r2SCAN predicts that a neutral C interstitial in RuAl12 (space group Im-3) (26-atom cell, Al-rich) has a defect formation energy of 1.72 eV. SevenNet-0 (machine-learned potential) predicts that a neutral Sn-on-Ge antisite (site 1 of 2) in HfSnGe2O8 (space group Imm2) (36-atom cell, from the pure elements) has a defect formation energy of -0.08 eV. r2SCAN gives a neutral O vacancy in a sheet of SrO4Cl2 (28-atom cell, from the pure elements) a defect formation energy of 0.30 eV. SevenNet-l3i5 (machine-learned potential) predicts that a neutral vacant Zr site in monoclinic ZrWMoN$_{2}$ (space group No. 9) (30-atom supercell, referenced to the pure elements) has a defect formation energy of 2.44 eV. PBEsol predicts that a neutral vacant Cs site in orthorhombic CsCuZrSe$_{3}$ (space group No. 63) (36-atom supercell, referenced to the pure elements) has a defect formation energy of 2.44 eV. SOGGA predicts that a neutral Ga-on-Sb antisite defect (next to 4 Ga) in trigonal GaAlAsSb (space group No. 156) (36-atom supercell, referenced to the pure elements) (remark: doubtful) has a defect formation energy of 0.95 eV. r2SCAN+SOC predicts that a neutral vacant Pt site (site 1 of 7) in monoclinic Pt$_{11}$In$_{5}$ (space group No. 10) (Pt-rich limit, 32-atom supercell) (remark: doubtful: it includes the strain energy of another functional's geometry) has a defect formation energy of 1.24 eV. r2SCAN+SOC gives a neutral vacant Au site (12-fold site) in tetragonal Au$_{7}$AgGa$_{2}$Sb$_{2}$ (space group No. 139) (24-atom supercell, referenced to the pure elements) (remark: doubtful: it includes the strain energy of another functional's geometry) a defect formation energy of 0.58 eV.